Simulation summary

Formula, Case, Functional, Conduction band minimum below the vacuum level [eV]
InGaSSe, "ultrathin sheet, +1% biaxial strain in its plane", r2SCAN, 4.27